Computed values

Mg8ZrHg7 [Pmm2] was studied in DFT (r2SCAN), where its density equals 8.50 g/cm³, its energy above competing phases equals 32 meV/atom, its cohesive energy equals 1.62 eV/atom and its states at Fermi level equals 0.33 per eV per atom.
The (30-31) surface of Hf [P6/mmm] was studied in DFT (r2SCAN), where its work function equals 3.37 eV. As measured, Hf (P63/mmc) has a work function of 3.9 eV (commercially pure, 0.2-3% Zr).
Within r2SCAN+rVV10, RbY21Ni14Si14Cl14 [P-6] is found to have a volume of 23.2 Å³/atom.
Within hybrid DFT (HSE06), Ho3Sc2Ga3O12 garnet (remark: 4f levels left out) is found to have a computed band gap of 5.52 eV.
ordered Hf0.5Zr0.5N [R-3m] (no spin) was studied in DFT (r2SCAN), where its volume equals 11.8 Å³/atom.
Within DFT (r2SCAN), Mg5RuTe36O78 [P3] is found to have an energy of formation of -1.23 eV/atom.
SrLaPt6P2 [P4mm] was studied in DFT (r2SCAN), where its density equals 13.24 g/cm³, its energy above competing phases equals 46 meV/atom, its cohesive energy equals 5.66 eV/atom and its states at Fermi level equals 0.58 per eV per atom.
Ga2Al2GeSb2Te [P21212] was studied in r2SCAN+rVV10, where its computed least direct gap equals 0.96 eV.
Within r2SCAN+rVV10, Sr4GeTe2 [I-42d] is found to have a density of 4.75 g/cm³, an energy above competing phases of 39 meV/atom and a cohesive energy of 3.82 eV/atom.
NaLi3CdGe2TeSe6 [Cc] was studied in derived from HSE06, and from the study of doping limits (r2SCAN+rVV10, against HSE06's band edges), where its span between the two doping limits equals 0.46 eV.
CoGa7Sb8 [F-43m] was studied in r2SCAN+rVV10, where its density equals 5.65 g/cm³, its energy above competing phases equals 92 meV/atom, its cohesive energy equals 3.14 eV/atom and its states at Fermi level equals 0.13 per eV per atom.
Within hybrid DFT (HSE06), ScSnS2Br [Pnma] is found to have a computed least direct gap of 2.41 eV and a computed band gap with spin-orbit coupling of 2.38 eV.
Within DFT (r2SCAN), Sr7MgBe13As14 [P3] is found to have a volume of 19.6 Å³/atom.
stannite CuZn2GaSe4 [I-42m] was studied in hybrid DFT (HSE06), where its energy of formation equals -0.75 eV/atom.
SrOsSi2 [Cmcm] was studied in DFT (r2SCAN), where its energy of formation equals -0.44 eV/atom.
Within hybrid DFT (HSE06), BeZnAsI [P21/m] is found to have a computed least direct gap of 2.31 eV and a computed band gap with spin-orbit coupling of 2.08 eV.